Calculated properties

Within r2SCAN+rVV10, the polar Pca2₁ phase of HfO2 with 3.12 cat.% Ca and compensating vacancies on 1.56% of O sites ((001) film, +2% biaxial strain, one Hf31CaO63 SQS) is found to have a volume per cation of 34.23 Å³, a ⟨δ_polar⟩ of the anions from fluorite sites of 0.255 Å and a mean in-plane stress (tensile positive) of 8.4 GPa.

An O atom (bonded to 1 In and 2 Ga; 3.46 Å from the defect) at interstitial H (charge -1; as H on metal; nearest metals Ga at 1.5 Å, Ga at 2.2 Å, Ga at 2.8 Å, Ga at 3.1 Å and Ga at 3.7 Å) in In-Ga-O in the amorphous phase (In:Ga at. ratio 1:2) was studied in HSE06 on r2SCAN geometries (remark: such values missed their lab check; a learned potential made the glass; usually not the lowest form at this charge; includes a lasting rearrangement of the glass), where its nuclear quadrupole coupling constant C_Q of ¹⁷O equals 5.66 MHz.

the gas-phase reaction Li(OiPr) → Li(OH) + propene was studied in ωB97M-V//PBE0-D3(BJ) (remark: not checked against measurements), where its one-step enthalpic barrier at 298 K equals 241.6 kJ/mol, its activation Gibbs energy ΔG‡ at 298 K and 1 bar for a single step equals 241 kJ/mol, its activation Gibbs energy ΔG‡ at 500 K and 1 bar for a single step equals 241 kJ/mol and its activation Gibbs energy ΔG‡ at 700 K and 1 bar for a single step equals 241 kJ/mol.

P42/nmc tetragonal Hf0.5Zr0.5O2, Sm on 6.25% of cation sites, compensating O vacancies on 1.56% of O sites (zero external stress, random alloy modelled by one Hf15Zr15Sm2O63 SQS) was studied in r2SCAN+rVV10 (remark: the tetragonal cell is distorted, and is tetragonal only on average), where its volume per cation equals 33.77 Å³.

Within r2SCAN+rVV10//rev-vdW-DF2, the bond scission of adsorbed SiCl2 that gives SiCl* and Cl* on tungsten (110) (remark: not checked against measurements) is found to have a reaction energy with each species adsorbed separately of -1.49 eV.

Ge(GeH3)(OH)2-H oxidation at the Ge-H bond (Ge cluster model, oxidant: H2O2, solvent: water) (single-step oxidation in 1 M etchant, 3 extra water molecules treated explicitly) was studied in PBE0-D3(BJ)/SMD//B3LYP-D4 (remark: this method missed its lab check), where its free energy of the pre-reaction complex with respect to the isolated reactants at 25 °C equals 13.3 kJ/mol, its Gibbs energy of activation Δ‡G from separate reactants (T = 25 °C, making Ge–O and H–O, breaking Ge–H and O–O, transferring 4 H) equals 126.1 kJ/mol and its Gibbs energy ΔG of the post-reactive complex relative to the reactants at infinite separation (25 °C) equals -361.7 kJ/mol.

Within CCSD(T)//ωB97X-D3(BJ), the reaction BH2(AsH3)(g) + e⁻ → BH2⁻(g) + AsH3(g) (remark: not checked against measurements; a ground state's spin is unsure; the neutral has a lower form) is found to have a minimum energy thermochemically required for the reaction at 0 K of 0.78 eV.

Within scalar-relativistic r2SCAN, the isolated neutral O–Ta diatomic system (lab energies for Ta on stationary O, classical scattering off the repulsive wall of the lowest electronic state found) (remark: not checked against measurements) is found to have a nuclear stopping cross-section S_n(E) at E = 1231 eV of 495 eV Å², a nuclear stopping cross-section S_n(E) at E = 3693 eV of 944 eV Å², a nuclear stopping cross-section S_n(E) at E = 12310 eV of 1670 eV Å² and a nuclear stopping cross-section S_n(E) at E = 36930 eV of 2430 eV Å².

The reaction N-H* + N-Hf(NH2)3* → (N)2Hf(NH2)2* + NH3 (condensation; following N-H* + HfCl4 → N-HfCl3* + HCl and then N-HfCl3* + NH3 → N-HfCl2(NH2)* + HCl and then N-HfCl2(NH2)* + NH3 → N-HfCl(NH2)2* + HCl and then N-HfCl(NH2)2* + NH3 → N-Hf(NH2)3* + HCl; the grafted Hf is bonded to one N and two NH2 of the surface) on β-Si3N4(0001) with 6.0 NH2 and 6.0 NH per nm² (1.50 nm² cell) was studied in HSE06-D3(BJ)//r2SCAN+rVV10 (remark: not checked against measurements), where its ΔE_rxn (separated products) equals -0.02 eV, its energy of reaction to the separated products, best of the sites examined equals -0.06 eV, its E_rxn, adsorbed final state, no desorption equals -0.37 eV and its product desorption energy equals 0.35 eV.

gaseous AlH2(CF3)⁺ (doublet, rearranged, cation of: dihydrido(trifluoromethyl)aluminium) was studied in ωB97X-D3(BJ), where its d_min(Al–H) equals 1.546 Å and its internuclear separation R(Al–C) equals 3.112 Å.

Within DLPNO-CCSD(T)/CBS//B3LYP-D4 plus ωB97M-V/SMD solvation, the aqueous cleavage of the Si-F bond of Si(OH)2F-F by OH⁻ (3 further explicit waters, etchant at 1 mol/L, associative path) (remark: this method missed its lab check; the change with temperature is unreliable) is found to have a log₁₀(k_TST/s⁻¹) per bond (80 °C, [etchant] = 1 M) of 4.0.

Within PBEsol, wurtzite Al0.75Sc0.25N containing 8.33 at.% yttrium relative to total cations ((0001) thin film, in-plane biaxial strain -1%, one Al32Sc12Y4N48 quasirandom supercell, homogeneous ferroelectric switching along the path through the planar h-BN-like configuration) is found to have a ferroelectric polarization P_s along c, half of the total reversal 2P_s of 113.7 μC/cm2.

Within RPA+rSE@PBEsol//r2SCAN+rVV10, AlMe2Cl adsorbed on α-quartz SiO2(0001) with 9.7 F per nm² (intact molecule, surface coverage 0.70 nm^-2) (remark: not checked against measurements; counts from the monomer, though the vapour can be largely dimers; at best metastable, as a reacted form is lower in r2SCAN+rVV10) is found to have a binding energy to the surface (negative if bound) of -0.47 eV.

gaseous Mo(allyl)(CO) (name: (allyl)(carbonyl)molybdenum) was studied in CCSD(T)//ωB97X-D3(BJ) (remark: not checked against measurements; a large triples correction; a ground state's spin is unsure), where its IP_ad equals 6.56 eV.

Within PBEsol, Au2Ga (Cmc21) (r2SCAN-optimized geometry with lattice parameters a < c < b) is found to have a ballistic conductance per unit area across the (001) plane of 0.284 ×10¹⁵ S/m², a ballistic conductance per unit area across the (100) plane of 0.323 ×10¹⁵ S/m², a ballistic conductance per unit area across the (010) plane of 0.301 ×10¹⁵ S/m², a ballistic conductance per unit area across the (110) plane of 0.321 ×10¹⁵ S/m², a ballistic conductance per unit area across the (101) plane of 0.313 ×10¹⁵ S/m² and a ballistic conductance per unit area across the (011) plane of 0.290 ×10¹⁵ S/m².

Within B2GP-PLYP-D3(BJ)//ωB97X-D3(BJ), gaseous Zr(NEt2) (name: (diethylamido)zirconium) (remark: not checked against measurements; a ground state's spin is unsure) is found to have an IP_vert of 5.59 eV, an adiabatic ionisation potential (AIP) for forming the rearranged cation of 5.45 eV and a vertical electron affinity of 0.21 eV.